WC predicts that strontium zirconium titanium oxide (Sr<sub>2</sub>ZrTiO<sub>6</sub>) in Pmm2, no. 25 (pressure: 8 GPa) (remark: doubtful) has a hole mass (harmonic mean over directions) of 1.276 m_e.
WC gives Cd<sub>3</sub>Mg<sub>3</sub>SSe<sub>5</sub> in P3m1, no. 156 a hole mass (harmonic mean over directions) of 0.413 m_e.
optB86b-vdW predicts that SnGeS3Se in P1 (remark: doubtful) has a hole mass (harmonic mean over directions) of 0.981 m_e.
optB88-vdW predicts that 8H-silicon carbide (-0.75% [11-20] uniaxial strain) has a hole mass (harmonic mean over directions) of 0.714 m_e. Experiment gives unstrained SiC (6H, P63mc) a hole mass of 1 m_e.
r2SCAN predicts that ScPb2NbO6 in Amm2 has a hole mass (harmonic mean over directions) of 0.622 m_e.
PBE predicts that ScInSiGeO7 in P1 (+2.4% biaxial strain in the (001) plane, other dimensions held) has a hole mass (harmonic mean over directions) of 2.253 m_e.
PBE+D3 predicts that Li<sub>2</sub>SrGeS<sub>4</sub> in I-42m, no. 121 has a hole mass (harmonic mean over directions) of 0.804 m_e.
vdW-DF-C09 gives hafnium zirconium sulfide (Hf<sub>3</sub>ZrS<sub>8</sub>) in P-4m2, no. 115 a hole mass (harmonic mean over directions) of 0.363 m_e.
PBE predicts that BAlN2 in Cm has a hole mass (harmonic mean over directions) of 0.817 m_e.
PBE gives indium aluminum oxide (InAlO<sub>3</sub>) in R3, no. 146 (remark: doubtful) a hole mass (harmonic mean over directions) of 2.718 m_e.
PBEsol predicts that lithium strontium phosphide (LiSrP) in P-62m, no. 189 has a hole mass (harmonic mean over directions) of 0.288 m_e, a shear modulus (Hill average) of 31.72 GPa, a Young's modulus (Hill average) of 77.49 GPa, an elastic constant C11 of 73.96 GPa and an elastic constant C12 of 27.54 GPa.
PBE gives GeSi2C3 in P63mc (-1.6% biaxial strain in the (11-20) plane) a hole mass (harmonic mean over directions) of 0.590 m_e, an energy relative to the unstrained cell of 9.050 meV/atom and a mean in-plane stress, positive in tension of -8.271 GPa.